Relaxed structures from a DFT study of the reaction Cl* + H* → HCl(g) (recombinative desorption) at two top atoms that face each other across a trough (In-Cl and As-H) on otherwise clean InAs(110)

They can include metastable forms and reference structures, such as a clean host or a free molecule. Learned potentials proposed many of the starting structures, and made any amorphous part.

A slab (As30ClH13In30), relaxed in r2SCAN+rVV10 with the first 24 atoms held:
74
Lattice="12.9031 0 0 0 12.1652 0 0 0 25" pbc="T T F"
H 0 1.01 6
H 4.301 1.01 6
H 8.602 1.01 6
H 0 7.093 6
H 4.301 7.093 6
H 8.602 7.093 6
H 2.151 3.679 6.18
H 6.452 3.679 6.18
H 10.753 3.679 6.18
H 2.151 9.761 6.18
H 6.452 9.761 6.18
H 10.753 9.761 6.18
In 0 0 7.429
In 4.301 0 7.429
In 8.602 0 7.429
As 2.151 4.562 7.429
As 6.452 4.562 7.429
As 10.753 4.562 7.429
In 0 6.083 7.429
In 4.301 6.083 7.429
In 8.602 6.083 7.429
As 2.151 10.645 7.429
As 6.452 10.645 7.429
As 10.753 10.645 7.429
In 2.15 2.957 9.546
In 6.46 2.955 9.54
In 10.749 2.956 9.539
In 2.157 9.018 9.514
In 6.442 9.031 9.538
In 10.754 9.028 9.536
As 4.304 1.435 9.601
As 8.604 1.424 9.605
As 12.902 1.432 9.601
As 0.002 7.503 9.616
As 4.302 7.498 9.608
As 8.598 7.515 9.605
As 2.154 4.428 11.742
As 6.467 4.439 11.719
As 10.743 4.45 11.719
In 0.002 5.966 11.74
In 4.31 5.956 11.727
In 8.6 5.991 11.73
As 2.151 10.527 11.684
As 6.458 10.507 11.739
As 10.744 10.509 11.735
In 4.316 12.043 11.699
In 12.89 12.04 11.695
In 8.598 12.058 11.724
As 0.004 1.489 13.794
As 4.319 1.477 13.815
In 2.197 8.927 13.796
As 8.577 1.456 13.856
In 10.727 2.99 13.947
As 4.323 7.427 13.88
As 8.592 7.506 13.905
As 12.9 7.49 13.912
In 2.176 3.027 14.021
In 6.443 3.054 13.996
In 6.416 9.012 13.957
In 10.748 9.023 13.952
In 8.587 11.65 15.543
In 4.576 11.755 15.548
In 12.661 11.768 15.516
In 0.027 5.499 15.625
In 8.567 5.521 15.618
As 2.161 10.686 15.831
In 4.273 5.795 15.977
As 2.164 4.224 16.333
As 10.742 4.24 16.28
As 6.418 4.262 16.32
As 6.51 10.274 16.332
As 10.708 10.315 16.307
H 2.173 9.728 16.996
Cl 4.128 7.533 17.664
